Simulation summary

According to harmonic transition-state theory on r²SCAN+rVV10//rev-vdW-DF2, the step Ir(acac)3* → Ir(CH₃C(O)CC(CH₃)O)(acac)2* + H* on the (211) face of iridium precovered by 2.2 Si atoms per nm² (1.82 nm² cell, acac: acetylacetonate) (remark: the same calculation in rev-vdW-DF2 missed its lab check on clean surfaces' barriers; the barrier may be far too high, as the path may not begin at the reactant's lowest pose; may be too fast, as any rise to the separated fragments isn't counted) has a log10 of the forward rate constant in s⁻¹ (200 °C) of 5.4, a log10 of the forward rate constant in s⁻¹ (300 °C) of 6.7, a log10 of the forward rate constant in s⁻¹ (400 °C) of 7.7 and a log10 of the reaction probability per collision from the gas (300 °C) of 0.0.